| formula | symmetry | case | method | remark | result |
|---|---|---|---|---|---|
| monoclinic AsSe2 | C2/m | - | r2SCAN+D3(BJ) | - | direction-averaged hole mass mh (harmonic mean) 0.421 m_e |
| orthorhombic Ni5Ge(010) surface | Cmmm | d_slab = 20.7 Å | r²SCAN | - | density of states within about 0.2 eV of the Fermi energy 0.896 states/eV per atom; spin polarisation near the Fermi level -55.31 %; maximum site-projected spin moment 0.425 μB |
| Sc3Se2S | Immm | (100) surface, 5.6 Å film | LDA | - | work function φ 3.37 eV |
| Co2AgS4 | I41/amd | B substituting for S, 1 in 16 | GGA-PBEsol | - | unit-cell edge length a 6.699 angstrom; c lattice constant 9.666 angstrom; average nearest-neighbor distance at the 4-coordinate dopant site 2.058 angstrom; ΔV/V (per-atom volumes) -1.763 % |
| LaRuGe | P4/nmm | neutral Ru vacancy, 24-atom cell | r²SCAN | - | average outward breathing displacement of the defect's nearest neighbours -0.059 angstrom; displacement d_max of the most displaced host atom 0.094 angstrom |
| Sc6TeO12 | R-3 | Ti substituting for Sc, 1 in 12 | HSE06 | - | substitution energy 2.20 eV |
| triclinic ordered Al0.125Ga0.875P0.5As0.5 | P-1 | - | GGA-PBEsol | - | ΔEf -0.06 eV/atom |
| orthorhombic Mn2Rh3Ge | Cmmm | - | PBEsol+DMFT | - | calculated band gap 0.00 eV |
| Mg2La3Au3Sn | Amm2 | (010) surface, 13.1 Å film | HSE06 | - | density of states within about 0.2 eV of the Fermi energy 0.653 states/eV per atom |
| wurtzite-derived Mg2PN3 | - | Co at the P position, with 25% cobalt | HSE06 | - | unit-cell edge length a 9.729 angstrom; b-axis length 5.662 angstrom; c lattice constant 4.766 angstrom; average nearest-neighbor distance at the 4-coordinate dopant site 1.745 angstrom; ΔV/V (per-atom volumes) 1.802 % |
| tetragonal Sc3Pd12Sn | P4/mmm | neutral vacancy on the Pd sublattice (site 5 of 5), supercell size: 32 atoms | r²SCAN | - | average outward breathing displacement of the defect's nearest neighbours -0.036 angstrom; displacement d_max of the most displaced host atom 0.122 angstrom |
| monoclinic BaPtP2 | P2/m | neutral Pt antisite on the P site, 32-atom simulation cell, with respect to the elemental phases | r2SCAN+SOC | doubtful: it includes the strain energy of another functional's geometry | E_form 1.14 eV |
| hexagonal LaPdGa | P-6m2 | Hg at the Ga position, 1 of 12 replaced | r2SCAN+SOC | - | density of states within about 0.4 eV of the Fermi energy 0.695 states/eV per atom |
| trigonal ZrSnS3Se | P3m1 | La at the Zr position (site 2 of 2), 1 of 6 replaced | mBEEF | doubtful | total spin magnetic moment of the cell 0.375 μB; maximum site-projected spin moment 0.081 μB |
| B2 SmRh(110) surface | - | d_slab = 4.8 Å | HSE06 | - | calculated band gap 0.00 eV |
| tetragonal Sr2PdNi3As4 | P-4m2 | Sb at the As position (site 3 of 3), with 5% antimony | GGA-PBEsol | - | density of states within about 0.4 eV of the Fermi energy 0.557 states/eV per atom |
| orthorhombic Nb8Ge(010) surface | Fmmm | d_slab = 9.7 Å | HSE06 | - | work function φ 4.03 eV |
| InBiS2 | C2/m | (010) surface, 5.6 Å film | HSE06 | - | calculated lowest direct band-gap energy E_dir 1.274 eV |
| Ta2Ni9Al | P4/mmm | Mn substituting for Ta, 1 in 8 | r²SCAN | - | substitution energy -0.87 eV |
| hexagonal BaAg2Al(10-10) surface | P6_3/mmc | d_slab = 11.9 Å | HSE03+SOC | doubtful: it includes the strain energy of another functional's geometry | surface energy per unit area 0.81 J/m^2 |
| orthorhombic CaAuIn2(110) surface | Cmcm | d_slab = 8.4 Å | r²SCAN | - | surface energy per unit area 0.90 J/m^2 |
| rhombohedral KBiSeTe(11-20) surface | R3m | d_slab = 8.7 Å | r2SCAN+D4 | - | conduction band minimum below the vacuum level 2.86 eV |
| monoclinic NiPtBi2O8 | P2/m | Zr at the Bi position, 1 of 4 replaced | r²SCAN | - | substitution energy -7.27 eV |
| Au5SiSb | P4/mmm | neutral Si interstitial, 28-atom cell | r²SCAN | - | density of states within about 0.4 eV of the Fermi energy 0.280 states/eV per atom |
| orthorhombic LuPtAl | Pnma | neutral vacancy on the Lu sublattice, 24-atom simulation cell, with respect to the elemental phases | HSE06 | doubtful: it includes the strain energy of another functional's geometry | E_form 3.41 eV |
| orthorhombic Sn2InSbTe5 | Cmc2_1 | 2D form, layer count 2 | r2SCAN+rVV10 | - | conduction band minimum below the vacuum level 3.70 eV |
| FePdAl2 | P4/mmm | (110) surface, 8.3 Å film | r²SCAN | doubtful | work function φ 4.89 eV |
| trigonal Fe7Co2 | P-3m1 | Au at the Fe position (next to 4 Co and 4 Fe), 1 of 28 replaced | GGA-PBEsol | - | density of states within about 0.4 eV of the Fermi energy 0.819 states/eV per atom; spin polarisation near the Fermi level -0.44 %; total spin magnetic moment of the cell 79.47 μB; maximum site-projected spin moment 2.611 μB |
| orthorhombic Pb3SnSSe3 | Amm2 | neutral vacancy on the Sn sublattice, 32-atom simulation cell, with respect to the elemental phases | LDA | doubtful: it includes the strain energy of another functional's geometry | E_form 1.79 eV |
| La2Cu3Pd3Al | P1 | - | PET-OMat-S (machine-learned potential) | - | mean atomic volume 18.5 Å3/atom |
| orthorhombic Y3Au4Si4 | Immm | neutral Si antisite on the Au site (4-fold site), supercell size: 33 atoms | r²SCAN | - | average outward breathing displacement of the defect's nearest neighbours -0.026 angstrom; displacement d_max of the most displaced host atom 0.062 angstrom |
| monoclinic Sn2GeSi11 | Cm | neutral vacancy on the Si sublattice (site 11 of 11), supercell size: 42 atoms | HSE06 | doubtful: a hybrid seldom loses a moment, so this one has probably kept a false state from its start | calculated HOMO-LUMO energy gap ΔEHL 0.000 eV; total spin magnetic moment of the cell 0.000 μB; maximum site-projected spin moment 0.036 μB |